NbTaAl10 (P312) by HSE06 => formation energy per atom -0.2 eV atom⁻¹
Sr4Te2Br3Cl (Cm) by LDA (remark: doubtful: it includes the strain energy of another functional's geometry) => formation energy per atom -2.2 eV atom⁻¹